r²SCAN on r²SCAN+rVV10 geometries run on bare Mo(110), surface Mo atom (bonded to 10 Mo, and to Cl and Mo of the adsorbate; 0.1 Å above the adsorbate-free surface's top heavy atom; one of 2 alike) beside the adsorbed product of the step MoOCl4 → MoOCl3* + Cl*, coverage 0.89 per nm² (remark: the product may have lower forms) finished: Bader charge of Mo (ground state) = 0.13 e, Bader charge of Mo (with the core hole, counting its charge) = -0.34 e, range of the initial-state Mo 3d5/2 shifts over the like atoms (highest less lowest) = 0.09 eV
r²SCAN-D4//PBE0-D3(BJ) run on gas-phase reaction HfI4 + H2O → HfI3(OH) + HI (remark: not checked against measurements) finished: reaction enthalpy at 298 K = -5.9 kJ/mol
PBEsol on r²SCAN geometries run on Ru (space group P63/mmc), interstitial N at the I2 stacking fault on (0001) (remark: not checked against measurements) finished: segregation energy (on the lowest site in the fault, negative if bound) = -1.744 eV
r²SCAN+rVV10 run on β-Si3N4(0001) with mixed NH2 (6.0 per nm²) and NH (6.0 per nm²) termination, reaction N-MoCl4* + N2H4 → N-MoCl3(NHNH2)* + HCl (co-reactant's ligand exchange; following N-H* + MoCl5 → N-MoCl4* + HCl; the grafted Mo is bonded to one N of the surface; one surface proton has also moved), A = 1.50 nm² per surface cell (remark: not checked against measurements) finished: adsorption energy before reaction (negative if bound) = -1.04 eV, reaction energy (from the separated reactants to the separated products) = 0.55 eV, reaction energy (from the separated reactants to the separated products, at the best site found) = 0.41 eV, reaction energy (from the separated reactants to the adsorbed products, before desorption) = 0.16 eV, desorption energy of the gaseous product = 0.40 eV
r2SCAN run on amorphous In-Ga-Zn oxide (In:Ga:Zn = 1:3:6), O atom (bonded to 1 Ga and 2 Zn; 3.06 Å from the defect) at an O vacancy holding one H (charge +1; as H on metal; the missing O was bonded to 1 In, 2 Ga and 1 Zn; nearest metals Ga at 1.8 Å, Zn at 1.9 Å, In at 2.6 Å, Ga at 2.9 Å and Ga at 3.3 Å) (remark: not checked against measurements; a learned potential made the glass; includes a lasting rearrangement of the glass; without the cell's charged background, about 0.2 eV higher per unit of positive charge; with the core hole its sign may differ) finished: initial-state O 1s binding-energy shift (relative to its element's mean in the defect-free film) = 0.01 eV, initial-state O 1s binding-energy shift (relative to the same atom without the defect) = 0.02 eV
r²SCAN+rVV10 run on P-doped amorphous SiO2 (PSG) with eight Si atoms for every P atom (simulation cell Si32P4O74), reaction Si-O + HCl → Si-Cl + H-O of one molecule with one Si-O bond, one bond chosen as representative, 1.63 Å long, coordination 4 O at the attacked Si and 2 Si at the leaving O, angle at that O 156° (remark: this method missed its lab check on reaction energies; the glass is a bond-switching model) finished: reaction energy (from the free gas and the empty glass, negative if favourable) = 0.60 eV
r²SCAN-D4//ωB97X-D3(BJ) run on the gas-phase dissociative electron attachment e⁻ + AlCl2(NMe2) → AlCl(NMe2)⁻ + Cl (remark: not checked against measurements) finished: thermochemical threshold energy at 0 K = 3.45 eV
HSE06 run on hexagonal La2O3 (space group P-3m1, No. 164), point defect Al_La, total spin moment of 0 μB in the 0 charge state and 1 μB in the -1 charge state (remark: depends on the cell's size; such energies were too low in their lab check) finished: vertical photoionization energy (electron release from charge -1) = 1.48 eV
B3LYP-D4/C-PCM run on first intermediate in the aqueous cleavage of the Ge-H bond of Ge(SiH3)F2-H (a cluster model of SiGe) by OH⁻, 3 further explicit waters, etchant at 1 mol/L, associative path; at this point: adduct finished: Ge-H distance (bond to the leaving group) = 1.535 Å, Ge-O distance (new bond) = 1.839 Å, angle between the new bond and the bond to the leaving group = 114 degrees
r2SCAN run on P42/nmc Y:ZrO2 (6.25% Y on the cation sublattice, 1.56% compensating V_O on the O sublattice, dopants filling adjacent (010) cation planes in sequence, indexed in the polar-phase cell), variable-cell relaxation to zero stress, Zr30Y2O63 supercell finished: mean optical permittivity = 5.00
r²SCAN+rVV10 run on freestanding (112)-oriented tetragonal ZrO2 (P42/nmc) thin film with a thickness of 8 cation layers, indices for (a, b, c) = (3.6, 3.6, 5.2) Å, 4 H2O(ads) per 37 Å² on each side (remark: not checked against measurements; it may have no barrier to the lower form; only metastable) finished: mean bond length in cation layer 1 (counted from the surface, mean of both faces) = 2.184 Å, mean bond length in cation layer 2 (counted from the surface, mean of both faces) = 2.119 Å, mean bond length in cation layer 3 (counted from the surface, mean of both faces) = 2.153 Å, mean bond length in cation layer 4 (counted from the surface, mean of both faces) = 2.149 Å
LDA run on substoichiometric polar Pca2_1 ZrO2 with uncompensated oxygen vacancies occupying 1.56% of the O sublattice, monodomain (111) epilayer, biaxial strain ε_∥ = +2%, Zr32O63 cell, longest lattice axis as 1, direction of P from the fluorite parent as 3 (remark: not checked against measurements) finished: elastic constant C44 = 80 GPa, elastic constant C55 = 77 GPa, elastic constant C66 = 115 GPa